Calculated properties

Formula & Space group & System & lab value & Method & Theoretical min. direct gap [eV] \\
\hline
Hf2ZrTiO8 & I-42m & +1.6% uniaxial strain along [100] & - & HSEsol & 5.061 \\
KBiHf$_{2}$O$_{6}$ & #25 & uniaxial [100] strain of +3% & - & HSE06@PBE & 4.772 \\
pyrite-type RuS2 & Pa-3 & started as pyrite & smallest direct gap 1.85 eV & GW (G0W0@PBE) & 0.893 \\
ordered In$_{0.5}$Ga$_{0.5}$Se & - & ultrathin sheet & - & hybrid DFT (HSE06) & 2.350 \\